Calculated properties

CuFeMo2O8 (C2/c)
functional: r2SCAN+U
formation enthalpy: -1.68 eV/atom